Computed values

* orthorhombic Sc3Al2N5 (Immm, #71): PBEsol K0 227 GPa